Crystal & Space group & Case & Theory & LDA energy relative to the lower-energy structure reported for its trial [meV/atom] \\
\hline
orthorhombic CsCuF$_{3}$ & Pbcn & compare: structure & LDA against the same structure & 54 \\
α-molybdic anhydride & - & compare: structure & LDA against the same structure & 46 \\
PdBi2 & Pnnm & compare: structure & LDA against the same structure & 46 \\
CdI2-type platinic oxide & - & compare: structure & LDA against the same structure & 81 \\
tetragonal strontium metatantalate (SrTa$_{2}$O$_{6}$) & P4/mmm & compare: structure & LDA against the same structure & 21 \\
monoclinic tantalum oxide nitride (TaON) & P2$_{1}$/m & compare: structure & LDA against the same structure & 77 \\
rhombohedral sodium metaantimonate (NaSbO$_{3}$) & R$\bar{3}$c & compare: structure & LDA against the same structure & 53 \\
trigonal LiBiSe$_{2}$ & P$\bar{3}$m1 & compare: structure & LDA against the same structure & 24 \\
cubic perovskite sodium metaniobate & - & compare: structure & LDA against the same structure & 35 \\
tetragonal HoSeF & P4/nmm & compare: structure & LDA against the same structure & -38 \\